Q: What does DFT (PBEsol) give for migration of H interstitials along the (011) twin boundary in TiSi2 with the C54 structure (in the a<b<c setting) (remark: not checked against measurements)?
A: The ΔE_seg (reference: same defect in bulk TiSi2, negative = segregation favored) is -0.48 eV.